CaCo₄In₆ (space group I4̄2m) | DFT (r2SCAN) | volume per atom: 19.9 Å³/atom